* NaLiCoCl₄ (C2): r²SCAN+U+rVV10 calculated smallest direct band-gap energy E_g,dir 3.53 eV
* Ba₃GaAs (C2/m): r²SCAN+rVV10 zz component of the Ga electric-field-gradient tensor in its principal axis system -1.12 ×10²¹ V/m², Ga-site field-gradient asymmetry parameter 0.32, size of the Ga NMR quadrupolar coupling C_Q 4.65 MHz, highest-frequency Ga NQR line 2.36 MHz, zz component of the As electric-field-gradient tensor in its principal axis system 2.86 ×10²¹ V/m², As-site field-gradient asymmetry parameter 0.71
* Y₂GeO₅ (P2₁/c): r2SCAN band-gap shift per unit pressure 33.0 meV/GPa, calculated derivative of the band gap with respect to ln V -3.76 eV, calculated direct-gap volume deformation potential a_V -2.47 eV, bulk modulus (K) 114 GPa
* Ta₂NbZn (P4/mmm): r2SCAN Ta 5d orbital occupancy per atom 4.1, barycentre of the filled part of the Ta 5d band referenced to the Fermi energy -1.91 eV, Nb 4d orbital occupancy per atom 4.5, barycentre of the filled part of the Nb 4d band referenced to the Fermi energy -1.89 eV, Zn 3d orbital occupancy per atom 9.9, barycentre of the filled part of the Zn 3d band referenced to the Fermi energy -7.24 eV